Task: estimate the strained cells' levels (r2SCAN, without spin-orbit coupling) result for CdO$_{3}$Zn$_{2}$ (Cc).
Answer: DP constant for holes 2.1 eV

Q: What does strained cells' levels (r2SCAN, without spin-orbit coupling) give for Sr2SeS (R-3m)?
A: The DP constant for holes is 2.4 eV.

Q: What does strained cells' levels (r2SCAN, without spin-orbit coupling) give for AgZnGaTe3 (Cm)?
A: The DP constant for holes is 2.6 eV.

Q: What does strained cells' levels (r2SCAN, without spin-orbit coupling) give for Si$_{2}$SnTe$_{6}$ (C2/c) (temperature: 600, bands: hse06, carriers: holes, doping: 19)?
A: The DP constant for holes is 2.0 eV.

Task: estimate the strained cells' levels (r2SCAN, without spin-orbit coupling) result for Br$_{2}$NbSe$_{2}$ (P-1).
Answer: DP constant for holes 0.8 eV

Q: What does strained cells' levels (r2SCAN, without spin-orbit coupling) give for Cu$_{2}$In$_{2}$S$_{6}$Si (Cc)?
A: The DP constant for holes is 1.0 eV.

Task: estimate the strained cells' levels (r2SCAN, without spin-orbit coupling) result for ordered Mg$_{0.5}$Zn$_{0.5}$S (Pna2$_{1}$) (temperature: 600, bands: hse06, carriers: holes, doping: 19).
Answer: DP constant for holes 2.0 eV

Q: What does strained cells' levels (r2SCAN, without spin-orbit coupling) give for Ba$_{3}$C$_{3}$N$_{3}$Rh (P6$_{3}$/m)?
A: The DP constant for holes is 1.5 eV.

Task: estimate the strained cells' levels (r2SCAN, without spin-orbit coupling) result for BaIn$_{2}$Sb$_{4}$ (Pnma).
Answer: DP constant for holes 1.3 eV

Q: What does strained cells' levels (r2SCAN, without spin-orbit coupling) give for Cu$_{2}$Ga$_{2}$STe$_{3}$ (C2)?
A: The DP constant for holes is 2.1 eV.

Q: What does strained cells' levels (r2SCAN, without spin-orbit coupling) give for gallium monophosphide (GaP)?
A: The DP constant for holes is 2.4 eV.

Q: What does strained cells' levels (r2SCAN, without spin-orbit coupling) give for Ag$_{2}$BGaS$_{4}$ (I-4)?
A: The DP constant for holes is 2.2 eV.

Task: estimate the strained cells' levels (r2SCAN, without spin-orbit coupling) result for BrSbSr$_{2}$ (R-3m).
Answer: DP constant for holes 1.9 eV

Task: estimate the strained cells' levels (r2SCAN, without spin-orbit coupling) result for CdCu$_{2}$S$_{3}$SiTe (Cm).
Answer: DP constant for holes 1.4 eV

Q: What does strained cells' levels (r2SCAN, without spin-orbit coupling) give for As$_{2}$Ba$_{2}$Ge (P2$_{1}$/c)?
A: The DP constant for holes is 1.8 eV.

Task: estimate the strained cells' levels (r2SCAN, without spin-orbit coupling) result for CuGaMg$_{2}$Te$_{4}$ (I-42m).
Answer: DP constant for holes 0.9 eV

Task: estimate the strained cells' levels (r2SCAN, without spin-orbit coupling) result for ZnAlPSe (R3m).
Answer: DP constant for holes 2.4 eV

Task: estimate the strained cells' levels (r2SCAN, without spin-orbit coupling) result for ordered Mg$_{0.75}$Hg$_{0.25}$Te (I-42m) (temperature: 600, bands: hse06, carriers: holes, doping: 19).
Answer: DP constant for holes 1.0 eV

Task: estimate the strained cells' levels (r2SCAN, without spin-orbit coupling) result for ordered Mg$_{0.75}$Zn$_{0.25}$Te (P-43m).
Answer: DP constant for holes 1.2 eV

Q: What does strained cells' levels (r2SCAN, without spin-orbit coupling) give for O$_{4}$Sc$_{2}$Zn (Fd-3m)?
A: The DP constant for holes is 0.9 eV.

Task: estimate the strained cells' levels (r2SCAN, without spin-orbit coupling) result for Cd$_{3}$SeTe$_{2}$ (Cc) (temperature: 600, bands: hse06, carriers: holes, doping: 19).
Answer: DP constant for holes 1.9 eV

Q: What does strained cells' levels (r2SCAN, without spin-orbit coupling) give for zinc-blende CdS (F-43m) (temperature: 900, bands: hse06, carriers: holes, doping: 19)?
A: The DP constant for holes is 1.6 eV.

Task: estimate the strained cells' levels (r2SCAN, without spin-orbit coupling) result for Sn2SiTe6 (C2/c) (temperature: 600, bands: hse06, carriers: holes, doping: 19).
Answer: DP constant for holes 2.3 eV

Task: estimate the strained cells' levels (r2SCAN, without spin-orbit coupling) result for C$_{2}$Na$_{2}$Pt (P-3m1).
Answer: DP constant for holes 3.2 eV